{"formula": "monoclinic Nb1 Se4 W1", "sg": "No. 12", "xc": "PBE+D3(BJ)", "lattice constant a [Å]": 25.85, "lattice constant b [Å]": 3.352, "lattice constant c [Å]": 5.803, "density [g/cm³]": 8.031, "mean distance to the nearest neighbour [Å]": 2.547, "β of the conventional cell [°]": 102.9}
{"formula": "MnZnS2", "sg": "Cm", "case": "+1.5% biaxial strain in the (001) plane", "xc": "DFT (PBEsol)", "remark": "doubtful", "electron effective mass [m_e]": 1.78}
{"formula": "rhombohedral As2 S1 Te2", "sg": "No. 160", "xc": "PBE+D3(BJ)", "remark": "doubtful: the gap is so narrow that the bands may be inverted", "electron effective mass [m_e]": 0.07}
{"formula": "pyrite-type platinum diphosphide", "sg": "No. 205", "case": "+3% biaxial (001) strain at constant perpendicular cell length", "xc": "DFT (PBEsol)", "static dielectric constant": 24.3}
{"formula": "monoclinic Ge5 Hf1 N8", "sg": "No. 6", "xc": "PET-MAD-S 1.6 (machine-learned potential)", "volume [Å³/atom]": 13.1}
{"formula": "hexagonal Ga1 In1 Se2", "sg": "No. 187", "xc": "MACE-MPA-0+D3(BJ) (machine-learned potential)", "lowest optical phonon at the zone centre (negative if imaginary) [cm⁻¹]": 20.15}
{"formula": "tetragonal hafnium germanate", "sg": "No. 113", "xc": "DFT (PBE)", "formation energy [eV/atom]": -2.47}
{"formula": "monoclinic Pb4 S1 Se3", "sg": "No. 6", "case": "2 GPa", "xc": "HSE06@PBE", "calculated band gap [eV]": 1.10}